Calculated properties

Sr3P6O6N8 (P-3), electrons; HSE06 + SOC; highest power factor over relaxation time (with a coefficient of at least 100 microvolt per K, 300 K): 3.1 ×10¹⁰ W/(m K² s); highest power factor over relaxation time (with a coefficient of at least 100 microvolt per K, 600 K): 13 ×10¹⁰ W/(m K² s)